InGaZnO4 (amorphous, quench rate = 3 K/ps), O atom (of a hydroxyl; neighbours Ga at 1.90 Å (which has 4 O), Ga at 2.03 Å (5 O); H at 0.978 Å; 0.98 Å from the defect) at interstitial H (charge +1; as a hydroxyl; nearest metals Ga at 2.3 Å, Ga at 2.4 Å, In at 2.6 Å, Ga at 3.0 Å and Ga at 3.0 Å), 1 eV broadening, energy scale calibrated to ZnO's measured peak by r2SCAN with a full core hole (remark: not checked against measurements; a learned potential made the glass) => peak cross-section of the O K-edge absorption (1st of 2 peaks) 0.88 Mb, peak cross-section of the O K-edge absorption (2nd of 2 peaks) 1.35 Mb